When tetragonal XeIF7 (001)/tetragonal Ca2ZnN2 (001) is calculated with r²SCAN+rVV10, the work per unit area to separate the interface into two free surfaces is 6.76 J/m², the minimum interfacial distance is 1.90 Å and the interfacial dipole shift is 6.20 eV.
When P42/mnm MgF2(100) on F-43m CdTe(100), fit 2 is calculated with r²SCAN+rVV10, the work per unit area to separate the interface into two free surfaces is 0.347 J/m², the minimum interfacial distance is 2.50 Å and the interfacial dipole shift is 0.252 eV.
We ran r²SCAN+rVV10 on orthorhombic Ag3PS4 (010)/monoclinic MgGeO3 (11-1) and found that its work per unit area to separate the interface into two free surfaces is 0.642 J/m², its minimum interfacial distance is 2.19 Å and its interfacial dipole shift is -1.47 eV.
We ran r²SCAN+rVV10 on Fm-3m Al(110) on P21/c LaTaO4(100) (remark: this method failed a lab check: work of separation) and found that its work per unit area to separate the interface into two free surfaces is 1.26 J/m².
We ran r²SCAN+rVV10 on bcc Li (111)/cubic YPd3 (111), lattice match 2 and found that its work per unit area to separate the interface into two free surfaces is 2.04 J/m², its minimum interfacial distance is 2.46 Å and its contact potential V_c is -1.22 eV.
We ran r²SCAN+rVV10 on cubic MgAu (110)/cubic TaN (100) and found that its work per unit area to separate the interface into two free surfaces is 1.88 J/m², its minimum interfacial distance is 2.35 Å and its contact potential V_c is 1.09 eV.
We ran r²SCAN+rVV10 on tetragonal Cu2HgSiTe4 (110)/orthorhombic BaSiO3 (001) and found that its work per unit area to separate the interface into two free surfaces is 0.458 J/m², its minimum interfacial distance is 1.91 Å and its interfacial dipole shift is 1.56 eV.
When hexagonal YCuO2 (11-22)/chalcopyrite CuInTe2 (001) is calculated with r²SCAN+rVV10, the work per unit area to separate the interface into two free surfaces is 1.01 J/m², the minimum interfacial distance is 2.07 Å and the interfacial dipole shift is -1.27 eV.
When kesterite Cu2ZnGeTe4 (001)/P-AuBr (001) is calculated with r²SCAN+rVV10, the work per unit area to separate the interface into two free surfaces is 0.260 J/m², the minimum interfacial distance is 3.00 Å and the interfacial dipole shift is 0.342 eV.
When apatite Ca5P3O12F (0001)/hexagonal MoTe2 (0001) is calculated with r²SCAN+rVV10, the work per unit area to separate the interface into two free surfaces is 0.312 J/m², the minimum interfacial distance is 3.17 Å and the interfacial dipole shift is -0.180 eV.
We ran r²SCAN+rVV10 on hexagonal MgTe (10-10)/trigonal SrMg2As2 (0001) and found that its work per unit area to separate the interface into two free surfaces is 0.818 J/m², its minimum interfacial distance is 2.66 Å and its interfacial dipole shift is 1.16 eV.
We ran r²SCAN+rVV10 on rock-salt KH (100)/rhombohedral MoS2 (0001) and found that its work per unit area to separate the interface into two free surfaces is 0.292 J/m², its minimum interfacial distance is 3.38 Å and its interfacial dipole shift is -0.991 eV.
We ran r²SCAN+rVV10 on olivine-type Ca2GeO4 (101)/hexagonal CdS (10-10) and found that its work per unit area to separate the interface into two free surfaces is 1.02 J/m², its minimum interfacial distance is 2.21 Å and its interfacial dipole shift is -2.78 eV.
When rock-salt MgO (100)/cubic LuNiSb (100), lattice match 3 is calculated with r²SCAN+rVV10, the work per unit area to separate the interface into two free surfaces is 0.813 J/m², the minimum interfacial distance is 2.01 Å and the interfacial dipole shift is -1.75 eV.
When cubic NbC (100)/fcc Au (110), lattice match 2 is calculated with r²SCAN+rVV10, the work per unit area to separate the interface into two free surfaces is 1.82 J/m², the minimum interfacial distance is 2.31 Å and the contact potential V_c is -1.43 eV.
We ran r²SCAN+rVV10 on Fm-3m YSb(100) on Fm-3m KCl(100) (remark: this method failed a lab check: work of separation) and found that its work per unit area to separate the interface into two free surfaces is 0.604 J/m².